Relaxed structures from a DFT study of Ag on Si's site next to interstitial H in Si (Fd-3m)

They can include metastable forms, forms that only their symmetry keeps from distorting, and reference structures, such as a clean host or a free molecule. Many lattices were held, and may come from another functional. Learned potentials proposed many of the starting structures, and made any amorphous part.

A supercell with the defect (1 Ag, 1 H and 215 Si atoms), relaxed in HSE06:
217
Lattice="16.3327 0 0 0 0 16.3327 0 -16.3327 0" pbc="T T T"
Ag 0.867 -15.499 0.622
Si 3.438 -12.892 0.635
Si 14.156 -2.179 0.642
H 15.932 -0.427 0.562
Si 11.567 -15.664 0.683
Si 6.12 -15.642 0.682
Si 14.393 -13.009 0.687
Si 8.85 -12.932 0.682
Si 0.691 -10.211 0.681
Si 6.147 -10.187 0.678
Si 11.598 -10.235 0.683
Si 3.402 -7.483 0.682
Si 8.834 -7.499 0.684
Si 14.29 -7.493 0.682
Si 0.669 -4.768 0.684
Si 11.509 -4.824 0.689
Si 6.098 -4.734 0.684
Si 8.84 -2.042 0.682
Si 3.32 -1.941 0.692
Si 4.755 -14.273 2.028
Si 10.21 -14.295 2.041
Si 2.063 -11.573 2.028
Si 7.489 -11.566 2.04
Si 12.983 -11.615 2.04
Si 10.218 -8.863 2.041
Si 15.659 -8.851 2.039
Si 4.768 -8.843 2.04
Si 2.038 -6.124 2.041
Si 7.472 -6.114 2.042
Si 12.923 -6.138 2.044
Si 4.717 -3.351 2.042
Si 10.196 -3.409 2.043
Si 15.627 -3.41 2.028
Si 7.481 -0.674 2.039
Si 12.927 -0.706 2.026
Si 15.706 -14.317 2.207
Si 2.011 -0.644 2.23
Si 8.846 -15.652 3.403
Si 14.285 -15.695 3.43
Si 6.123 -12.927 3.398
Si 11.586 -12.944 3.396
Si 3.407 -10.207 3.4
Si 8.852 -10.213 3.402
Si 14.307 -10.218 3.402
Si 0.681 -7.487 3.403
Si 6.122 -7.481 3.403
Si 11.569 -7.498 3.407
Si 3.39 -4.75 3.399
Si 8.837 -4.764 3.408
Si 14.283 -4.77 3.403
Si 0.639 -2.066 3.445
Si 6.115 -2.027 3.404
Si 11.565 -2.049 3.402
Si 3.434 -15.617 3.459
Si 0.724 -12.9 3.454
Si 2.063 -14.272 4.816
Si 7.487 -14.287 4.761
Si 12.924 -14.306 4.773
Si 4.77 -11.563 4.766
Si 10.22 -11.574 4.756
Si 15.661 -11.552 4.792
Si 12.933 -8.859 4.763
Si 2.047 -8.845 4.761
Si 7.491 -8.844 4.759
Si 4.761 -6.115 4.757
Si 10.205 -6.129 4.764
Si 15.649 -6.129 4.763
Si 2.029 -3.419 4.784
Si 7.475 -3.4 4.763
Si 12.925 -3.409 4.767
Si 4.784 -0.673 4.796
Si 10.205 -0.685 4.761
Si 15.635 -0.7 4.811
Si 0.681 -15.652 6.14
Si 11.565 -15.663 6.13
Si 6.142 -15.642 6.145
Si 8.855 -12.93 6.118
Si 14.297 -12.94 6.122
Si 0.693 -10.194 6.142
Si 6.132 -10.202 6.122
Si 11.572 -10.215 6.123
Si 3.404 -7.479 6.119
Si 8.846 -7.487 6.125
Si 14.29 -7.491 6.123
Si 0.67 -4.774 6.136
Si 6.119 -4.762 6.124
Si 11.565 -4.769 6.126
Si 3.394 -2.038 6.125
Si 8.843 -2.043 6.123
Si 3.423 -12.911 6.157
Si 14.274 -2.059 6.153
Si 4.779 -14.284 7.505
Si 10.213 -14.291 7.48
Si 15.653 -14.291 7.496
Si 2.05 -11.555 7.504
Si 7.497 -11.564 7.479
Si 12.934 -11.576 7.482
Si 4.769 -8.837 7.479
Si 10.21 -8.849 7.484
Si 15.653 -8.841 7.491
Si 2.043 -6.123 7.484
Si 7.484 -6.123 7.485
Si 12.928 -6.131 7.484
Si 4.758 -3.4 7.485
Si 10.203 -3.406 7.484
Si 15.647 -3.414 7.501
Si 2.043 -0.68 7.497
Si 7.495 -0.68 7.494
Si 12.919 -0.686 7.501
Si 8.861 -15.652 8.84
Si 11.573 -12.934 8.845
Si 8.852 -10.208 8.847
Si 14.293 -10.214 8.843
Si 0.681 -7.474 8.839
Si 6.125 -7.481 8.847
Si 11.569 -7.491 8.846
Si 3.4 -4.76 8.847
Si 8.843 -4.764 8.847
Si 6.121 -2.04 8.845
Si 14.289 -15.655 8.851
Si 3.407 -15.648 8.852
Si 0.685 -12.926 8.851
Si 6.145 -12.919 8.851
Si 3.414 -10.189 8.851
Si 14.285 -4.775 8.854
Si 0.678 -2.044 8.851
Si 11.558 -2.048 8.854
Si 2.048 -14.285 10.209
Si 7.516 -14.285 10.196
Si 12.931 -14.292 10.211
Si 4.778 -11.556 10.202
Si 10.215 -11.57 10.207
Si 15.656 -11.566 10.209
Si 12.931 -8.856 10.204
Si 2.048 -8.816 10.195
Si 7.489 -8.844 10.206
Si 4.764 -6.118 10.208
Si 10.206 -6.128 10.205
Si 15.648 -6.135 10.209
Si 2.041 -3.401 10.212
Si 7.478 -3.402 10.206
Si 12.922 -3.411 10.208
Si 4.768 -0.677 10.21
Si 10.199 -0.685 10.21
Si 15.652 -0.681 10.209
Si 6.156 -15.645 11.54
Si 0.686 -10.173 11.535
Si 11.558 -15.654 11.562
Si 0.682 -15.65 11.563
Si 3.417 -12.915 11.554
Si 8.863 -12.929 11.575
Si 14.297 -12.933 11.571
Si 6.132 -10.201 11.573
Si 11.575 -10.214 11.57
Si 3.404 -7.47 11.575
Si 8.847 -7.485 11.569
Si 14.29 -7.5 11.569
Si 0.679 -4.776 11.56
Si 6.119 -4.757 11.572
Si 11.562 -4.77 11.57
Si 3.399 -2.034 11.573
Si 8.832 -2.042 11.57
Si 14.286 -2.046 11.562
Si 4.807 -14.279 12.881
Si 10.218 -14.293 12.941
Si 15.672 -14.284 12.932
Si 7.499 -11.566 12.93
Si 12.94 -11.574 12.935
Si 2.053 -11.518 12.874
Si 10.211 -8.851 12.926
Si 15.657 -8.853 12.932
Si 4.768 -8.834 12.93
Si 2.04 -6.114 12.941
Si 7.482 -6.121 12.926
Si 12.925 -6.141 12.922
Si 4.759 -3.392 12.936
Si 10.192 -3.407 12.922
Si 15.644 -3.422 12.911
Si 2.047 -0.66 12.934
Si 7.478 -0.675 12.934
Si 12.913 -0.688 12.913
Si 3.445 -15.605 14.231
Si 0.722 -12.873 14.218
Si 8.845 -15.652 14.294
Si 14.266 -15.644 14.261
Si 6.133 -12.922 14.284
Si 11.588 -12.935 14.305
Si 3.411 -10.199 14.283
Si 8.857 -10.207 14.293
Si 14.305 -10.223 14.301
Si 0.681 -7.487 14.293
Si 6.126 -7.476 14.294
Si 11.567 -7.498 14.292
Si 8.834 -4.764 14.293
Si 14.28 -4.783 14.283
Si 3.398 -4.745 14.306
Si 0.689 -2.071 14.259
Si 11.55 -2.053 14.283
Si 6.106 -2.025 14.303
Si 2.153 -14.156 15.505
Si 15.441 -0.894 15.519
Si 15.689 -11.589 15.645
Si 4.8 -11.532 15.649
Si 7.493 -8.841 15.648
Si 10.174 -6.158 15.646
Si 12.827 -3.506 15.629
Si 4.737 -0.641 15.649
Si 7.485 -14.287 15.651
Si 12.947 -14.305 15.674
Si 10.217 -11.574 15.656
Si 12.937 -8.858 15.651
Si 2.047 -8.846 15.65
Si 4.759 -6.115 15.657
Si 15.647 -6.131 15.651
Si 2.028 -3.387 15.675
Si 7.473 -3.393 15.651
Si 10.203 -0.685 15.652
